First-principles data

Within r²SCAN, an O atom (bonded to 1 In and 2 Ga; 2.71 Å from the defect) at an O vacancy holding one H (charge -1; as H on metal; the missing O was bonded to 1 In and 2 Ga; nearest metals Ga at 1.6 Å, Ga at 1.6 Å, In at 2.3 Å, In at 3.4 Å and Ga at 3.6 Å) in a-In-Ga-O (cation ratio In:Ga = 1:1) (remark: such values missed their lab check; a learned potential made the glass; metals trap two of the electrons, and in HSE06 such forms are almost never as stable as charge +1) is found to have a C_Q(¹⁷O) of 3.97 MHz and an EFG asymmetry parameter η of 0.52.